Computed values

TiMnSn₂O₈ (#71) by rVV10+U -> largest spin moment on one atom 3.049 μB
Hf2RuTiO8 (Cmmm), on the lattice of Hf2ZrTiO8 by HSE -> largest spin moment on one atom 1.623 μB